First-principles data

According to GGA-PBE, W₂MoN₃ (P3m1) (+2% biaxial strain in the (0001) plane, other dimensions held) has a theoretical band gap of 0.00 eV.